Ga3Ir2Pd (P4/mmm) was studied in DFT (r2SCAN), where its N(E) within ~0.2 eV of EF equals 0.221 states/eV per atom. Pt3ScZn3Zr2 (Amm2) was studied in DFT (r2SCAN), where its ρ equals 10.74 g cm⁻³, its mean distance to the closest neighbouring atom equals 2.672 Å, its unit cell dimension a equals 3.534 Å, its unit-cell parameter b equals 12.34 Å, its lattice parameter c equals 7.157 Å and its mean interatomic distance between scandium and its 11 nearest neighbouring atoms equals 2.934 Å.